Calculated properties

When the (110) surface of tetragonal intermetallic Pd₄CuAl₃ (P4/mmm) (thickness t = 4.3 Å) is calculated with DFT (PBEsol), the surface energy is 1.5 J/m². We ran DFT (r2SCAN) on the (110) surface of cubic intermetallic Ca₂AuBi (Fm3̄m) (thickness t = 7.9 Å) and found that its surface energy is 0.6 J/m². We ran BEEF-vdW on the (110) surface of Cu2STe (I-42d) (3.9 Å film) and found that its surface energy is 0.3 J/m². We ran SevenNet-0 (machine-learned potential) on the (112̄0) surface of rhombohedral intermetallic Ca₂Mg₂Cu (R3̄m) (thickness t = 7.8 Å) and found that its surface energy is 0.4 J/m². When the (100) surface of tetragonal hafnium cobalt germanide (Hf₂CoGe₂) (P4/mbm) (thickness t = 6.2 Å) is calculated with MACE-MPA-0 (machine-learned potential), the surface energy is 1.5 J/m². We ran r2SCAN+SOC on the (100) surface of orthorhombic barium copper silicide (BaCu₂Si) (Pmmn) (thickness t = 12.5 Å) (remark: doubtful: it includes the strain energy of another functional's geometry) and found that its surface energy is 0.8 J/m². We ran r2SCAN+rVV10 on the (112̄0) surface of rhombohedral intermetallic BaNi₃ (R3̄m) (thickness t = 12.2 Å) and found that its surface energy is 1.4 J/m². We ran BEEF-vdW on the (110) surface of tetragonal intermetallic V₃Ag₂ (I4/mmm) (thickness t = 8.5 Å) (remark: doubtful: it includes the strain energy of another functional's geometry) and found that its surface energy is 1.7 J/m². When the (110) surface of orthorhombic Li₂SiO₃ (Cmc2₁) (thickness t = 14.0 Å) is calculated with SevenNet-l3i5 (machine-learned potential), the surface energy is 0.9 J/m². We ran DFT (r2SCAN) on the (0001) surface of rhombohedral intermetallic CoPd (R3̄m) (thickness t = 8.4 Å) (remark: doubtful: it includes the strain energy of another functional's geometry) and found that its surface energy is 1.2 J/m². We ran hybrid DFT (HSE06) on the (101) surface of Sr2Pd (I4/mcm) (10.1 Å film) (remark: doubtful: it includes the strain energy of another functional's geometry) and found that its surface energy is 0.4 J/m². We ran PET-OMat-S (machine-learned potential) on the (110) surface of tetragonal intermetallic MoCu₄ (I4/mmm) (thickness t = 5.4 Å) and found that its surface energy is 1.9 J/m².